First-principles data

Compound; Symmetry; Case; Functional; Remark; Result
K3OsNb2O12B2; Pmm2, no. 25; -; r2SCAN meta-GGA; -; magnetic moment per atom 0.00 μB/atom
RuGa2O5; C2/m, no. 12; -; r2SCAN meta-GGA; -; "mass density 5.47 g/cm3; E_compound − E_competing phases 83 meV/atom; crystal binding energy relative to isolated atoms 4.94 eV/atom"
MnMo2Y; P4/nmm, no. 129; -; r2SCAN meta-GGA; -; magnetic moment per atom 0.41 μB/atom
YCoC; Cmcm; (110) surface; r2SCAN meta-GGA; -; surface energy 1.02 J/m^2
In2V4NbSc; P4/mmm, no. 123; -; r2SCAN meta-GGA; -; bulk modulus K 104 GPa
Mo9Ge; P2_1/m, no. 11; -; DFT (PBEsol); -; "mass density 10.24 g/cm3; DOS(EF) 0.48 per eV per atom"
ScPdZnF7; P-1, no. 2; -; r2SCAN meta-GGA; -; "maximum magnetic moment on an individual atom 1.42 μB; energy of the lowest non-ferromagnetic order relative to the ferromagnetic state -1 meV per magnetic atom"
WCrCoCaSe6; P1, no. 1; -; r2SCAN meta-GGA; the magnetic order is undecided; magnetic moment per atom 0.33 μB/atom
In4Ba3O9; R32, no. 155; -; r2SCAN meta-GGA; -; calculated band gap Eg 2.26 eV
TiV2S7; P21/m; -; r²SCAN+rVV10; -; "mass density 3.38 g/cm3; E_compound − E_competing phases 27 meV/atom; crystal binding energy relative to isolated atoms 4.71 eV/atom; DOS(EF) 0.16 per eV per atom"
ScFe4B; P6/mmm; -; r2SCAN meta-GGA; -; magnetic moment per atom 1.38 μB/atom
Mn2SBr2; Cmcm, no. 63; -; r²SCAN+rVV10; -; calculated band gap Eg 2.36 eV
PNTe; Cmcm, no. 63; -; r²SCAN+rVV10; -; formation energy from the elements 0.07 eV/atom
FeMnN2 (112) surface; I-42d, no. 122; -; r2SCAN meta-GGA; -; surface energy 1.34 J/m^2
Li2Sc3P3S; R3m; -; r2SCAN meta-GGA; -; "mass density 2.87 g/cm3; E_compound − E_competing phases 56 meV/atom; DOS(EF) 0.11 per eV per atom"
Al4YN5; R3m, no. 160; -; r2SCAN meta-GGA; -; calculated direct band gap 3.28 eV